{"compound": "5-layer stack of WSe2 in AbA CaC BcB CbC BcB stacking", "system": "sites lettered from the bottom, anions in capitals", "method": "r²SCAN+rVV10", "lattice const. (fixed to the 1L value) [Å]": 3.303}
{"compound": "5-layer stack of MoS2 in AbA BcB CaC BcB CbC stacking", "system": "sites lettered from the bottom, anions in capitals", "method": "optB86b-vdW", "remark": "not checked against measurements", "lattice const. (fixed to the 1L value) [Å]": 3.161, "binding energy per interface between layers [meV/Å²]": 25.26, "change in electrostatic potential from the bottom vacuum to the top vacuum [mV]": -59.7, "vertical 2D polarization (up is positive) [pC/m]": -0.529}
{"compound": "5-layer stack of WS2 in AbA CaC AcA CaC AcA stacking", "system": "sites lettered from the bottom, anions in capitals", "method": "optB86b-vdW", "remark": "not checked against measurements", "lattice const. (fixed to the 1L value) [Å]": 3.168, "binding energy per interface between layers [meV/Å²]": 25.33, "change in electrostatic potential from the bottom vacuum to the top vacuum [mV]": 57.4, "vertical 2D polarization (up is positive) [pC/m]": 0.508}